DFT results

Compound	Space group	Functional	k_film(532 nm)	Refractive index n of the film at 532 nm
SrLaTiTaO₄N₂	P1	r2SCAN with the gap of HSE06, with independent particles	0.00	2.75